Simulation summary

Crystal, Space group, Theory, Result
La2O(CN2)2, C2/c, r²SCAN, principal EFG component Vzz at the La site -12.7 ×10²¹ V/m²; asymmetry parameter η of the La EFG tensor 0.81; La quadrupolar coupling constant CQ (absolute value) 63.2 MHz; La NQR frequency ν_NQR (highest line) 12.6 MHz; principal EFG component Vzz at the C site -4.09 ×10²¹ V/m²; asymmetry parameter η of the C EFG tensor 0.07
KCaPuCl6, P-31c, r²SCAN+U, principal EFG component Vzz at the K site -0.08 ×10²¹ V/m²; asymmetry parameter η of the K EFG tensor 0.57; K quadrupolar coupling constant CQ (absolute value) 0.117 MHz; K NQR frequency ν_NQR (highest line) 0.061 MHz; principal EFG component Vzz at the Ca site 0.51 ×10²¹ V/m²; asymmetry parameter η of the Ca EFG tensor 0.21
TlBi(SeO4)2, R-3, r²SCAN, principal EFG component Vzz at the Se site -6.57 ×10²¹ V/m²; asymmetry parameter η of the Se EFG tensor 0.00
Na2(O2)Cl, C2/m, r²SCAN, principal EFG component Vzz at the Na site -0.56 ×10²¹ V/m²; asymmetry parameter η of the Na EFG tensor 0.95; Na quadrupolar coupling constant CQ (absolute value) 1.40 MHz; Na NQR frequency ν_NQR (highest line) 0.796 MHz; principal EFG component Vzz at the Cl site 0.70 ×10²¹ V/m²; asymmetry parameter η of the Cl EFG tensor 0.37
Sn3TeSeS, P2_1/m, r²SCAN+rVV10, principal EFG component Vzz at the Te site -17.5 ×10²¹ V/m²; asymmetry parameter η of the Te EFG tensor 0.10; principal EFG component Vzz at the Se site -5.70 ×10²¹ V/m²; asymmetry parameter η of the Se EFG tensor 0.09; principal EFG component Vzz at the S site -2.10 ×10²¹ V/m²; asymmetry parameter η of the S EFG tensor 0.36
LiAtO3, P6_3, r²SCAN, principal EFG component Vzz at the O site 12.5 ×10²¹ V/m²; asymmetry parameter η of the O EFG tensor 0.35; O quadrupolar coupling constant CQ (absolute value) 7.72 MHz; O NQR frequency ν_NQR (highest line) 2.26 MHz
Ca2Ir3ZnGa4, P-4m2, r²SCAN, principal EFG component Vzz at the Ca site 2.09 ×10²¹ V/m²; asymmetry parameter η of the Ca EFG tensor 0.25; Ca quadrupolar coupling constant CQ (absolute value) 2.06 MHz; Ca NQR frequency ν_NQR (highest line) 0.439 MHz; principal EFG component Vzz at the Zn site 4.89 ×10²¹ V/m²; asymmetry parameter η of the Zn EFG tensor 0.00
Co4Ni7Rh, P-1, r²SCAN, principal EFG component Vzz at the Rh site -1.12 ×10²¹ V/m²; asymmetry parameter η of the Rh EFG tensor 0.41
Sr2InBiP, P21/m, r²SCAN+rVV10, principal EFG component Vzz at the In site -12.8 ×10²¹ V/m²; asymmetry parameter η of the In EFG tensor 0.42; In quadrupolar coupling constant CQ (absolute value) 240 MHz; In NQR frequency ν_NQR (highest line) 39.3 MHz; principal EFG component Vzz at the Bi site -41.5 ×10²¹ V/m²; asymmetry parameter η of the Bi EFG tensor 0.07
Sc5Ga, Cm, r²SCAN, principal EFG component Vzz at the Ga site 11.6 ×10²¹ V/m²; asymmetry parameter η of the Ga EFG tensor 0.46; Ga quadrupolar coupling constant CQ (absolute value) 47.8 MHz; Ga NQR frequency ν_NQR (highest line) 24.7 MHz
La6As3Se2S, C2/m, r²SCAN+rVV10, principal EFG component Vzz at the Se site -1.49 ×10²¹ V/m²; asymmetry parameter η of the Se EFG tensor 0.29; principal EFG component Vzz at the S site -0.59 ×10²¹ V/m²; asymmetry parameter η of the S EFG tensor 0.42; S quadrupolar coupling constant CQ (absolute value) 0.983 MHz; S NQR frequency ν_NQR (highest line) 0.506 MHz
PbY2Si2S8, Cc, r²SCAN, principal EFG component Vzz at the Pb site 17.9 ×10²¹ V/m²; asymmetry parameter η of the Pb EFG tensor 0.49
Y2FeCoSi2, P-4m2, r²SCAN, principal EFG component Vzz at the Y site 0.92 ×10²¹ V/m²; asymmetry parameter η of the Y EFG tensor 0.13; principal EFG component Vzz at the Fe site 0.00 ×10²¹ V/m²; principal EFG component Vzz at the Co site -2.57 ×10²¹ V/m²; asymmetry parameter η of the Co EFG tensor 0.00; Co quadrupolar coupling constant CQ (absolute value) 26.1 MHz
Li5Si2As4, C2/m, r²SCAN, principal EFG component Vzz at the Si site -1.95 ×10²¹ V/m²; asymmetry parameter η of the Si EFG tensor 0.07
MnIn5, I4/mcm, r²SCAN, principal EFG component Vzz at the Mn site -2.50 ×10²¹ V/m²; asymmetry parameter η of the Mn EFG tensor 0.00; Mn quadrupolar coupling constant CQ (absolute value) 19.9 MHz; Mn NQR frequency ν_NQR (highest line) 5.98 MHz
Tm3Cu4Si4, Immm, r²SCAN, principal EFG component Vzz at the Cu site -2.05 ×10²¹ V/m²; asymmetry parameter η of the Cu EFG tensor 0.62; Cu quadrupolar coupling constant CQ (absolute value) 10.9 MHz; Cu NQR frequency ν_NQR (highest line) 5.80 MHz